DFT results

- LiNbO3-type zinc tin trioxide: HSE static relative permittivity 16
- α-nitrate of potash(100): r2SCAN+rVV10 surface energy γ 0.2 J m-2
- Ti₃O₂ (R-3c): r2SCAN+DMFT at 600 K with no U on the anions, paramagnetic, from the conductivity under 0.5 eV plasma energy from the DMFT conductivity integrated up to 0.5 eV 2.89 eV
- Ag₂HgGeTeSe₃ (P1): HSE theoretical band gap 1.1 eV
- VMnP (Pnma): r²SCAN formation enthalpy -0.8 eV/atom
- Ti₅Sn₂ (C2/m): GGA-PBEsol V/N 18 Å^3/atom
- CaMo₅O₈ (P2₁/c): r²SCAN formation enthalpy -2.1 eV/atom
- Sc₄Te₄Se (I4/m): r2SCAN+rVV10 bulk modulus 58 GPa
- Ca6N3IBr2 (P-3m1): r²SCAN bulk modulus 59 GPa
- GdRhTe (F-43m): r²SCAN degree of cancellation of the positive thermal expansivity contribution by negative-γ phonon modes at T = 300 K (r2SCAN meta-GGA) 0.00 %, mean linear thermal expansion coefficient at 300 K within the full quasi-harmonic approximation (r2SCAN) 12.5 ×10⁻⁶ K⁻¹
- CaCu₃O₄ (Pm-3n): r2SCAN+U shear elastic modulus 70 GPa, Young's modulus 184 GPa
- delafossite CuGaO2 (R-3m): derived from AMSET without the carriers' screening of phonons (r2SCAN's bands fitted to HSE06's, with spin-orbit coupling), and from the phonons' Boltzmann equation (r2SCAN) maximum n-type thermoelectric figure of merit at 600 K (κL scaled from 300 K) 0.0172
- Mn₆RuRh(201) (P4/mmm): r²SCAN surface energy γ 1.9 J m-2
- Zr5C3As2 (R-3m): r²SCAN bulk modulus 180 GPa
- Zr₂NiAl₃(11-20) (R-3m): r²SCAN work function 4.2 eV
- Cu6Mn9O20 (P-1): r2SCAN+U bulk modulus 163 GPa